DFT results

According to HSE06, SbTeI [Pnma] (carriers: electrons) has a smallest HSE06 direct gap between the first and second conduction bands near the band edge (up to 5 eV) of 0.00 eV and a limited electron m*_DOS (HSE06) of 0.71 m₀.
According to HSE06, Tl₂S₃ [P6₃mc] (carriers: both) has a smallest HSE06 direct gap between the first and second conduction bands near the band edge (up to 5 eV) of 0.00 eV, a minimum effective mass of holes over all directions at the HSE06 level of 0.43 m₀, a HSE06 hole effective mass along the heaviest direction of 1.87 m₀, an assured hole density-of-states effective mass (HSE06) of 3.68 m₀, a p-type Fermi surface complexity factor calculated with the HSE06 hybrid functional of 8.5 and an assured hole Fermi surface complexity factor (HSE06) of 8.5.
At the HSE06 level, GeSiAs [R3̄m] shows a smallest HSE06 direct gap between the first and second conduction bands near the band edge (up to 5 eV) of 0.20 eV and a limited electron m*_DOS (HSE06) of 1.10 m₀.
According to HSE06, ZnInON [Pca2₁] has a smallest HSE06 direct gap between the first and second conduction bands near the band edge (up to 5 eV) of 3.39 eV and a limited electron m*_DOS (HSE06) of 0.15 m₀.
At the HSE06 level, KLiNb₂Se₄ [P3̄m1] shows a smallest HSE06 direct gap between the first and second conduction bands near the band edge (up to 5 eV) of 0.03 eV and a limited electron m*_DOS (HSE06) of 2.75 m₀.
According to HSE06, ZnGa4ON4 [P63mc] has a smallest HSE06 direct gap between the first and second conduction bands near the band edge (up to 5 eV) of 0.38 eV.
According to HSE06, Ge2SeS [P21/m] (carriers: electrons) has a smallest HSE06 direct gap between the first and second conduction bands near the band edge (up to 5 eV) of 0.00 eV, a HSE06 ratio of the largest to the smallest in-plane electron effective mass of 13.3 and a HSE06 conduction-band effective mass m* along the light-mass direction in the layer plane of 0.13 m₀.
According to HSE06, ScAlCO [R-3m] has a smallest HSE06 direct gap between the first and second conduction bands near the band edge (up to 5 eV) of 0.70 eV and a limited electron m*_DOS (HSE06) of 1.53 m₀.
At the HSE06 level, chalcopyrite ZnSnN₂ shows a smallest HSE06 direct gap between the first and second conduction bands near the band edge (up to 5 eV) of 2.68 eV.
According to HSE06, Zn₂Si₁₅P₂S [P4̄m2] has a smallest HSE06 direct gap between the first and second conduction bands near the band edge (up to 5 eV) of 0.06 eV.
According to HSE06, SiP [P6₃/mmc] has a smallest HSE06 direct gap between the first and second conduction bands near the band edge (up to 5 eV) of 0.06 eV and a limited electron m*_DOS (HSE06) of 1.06 m₀.
According to HSE06, 2H-LiNbSe₂ [P6₃/mmc] has a smallest HSE06 direct gap between the first and second conduction bands near the band edge (up to 5 eV) of 0.57 eV and a limited electron m*_DOS (HSE06) of 1.73 m₀.